Calculated properties

Pt2Lu2O7 (Fd-3m, no. 227); r²SCAN (remark: doubtful: two programs disagree under PBEsol); k (193 nm): 1.242
potassium niobate (Pm-3m, no. 221), ε_[001] = -0.5%, uniaxial; r²SCAN (remark: doubtful: two programs disagree under PBEsol); k (193 nm): 0.269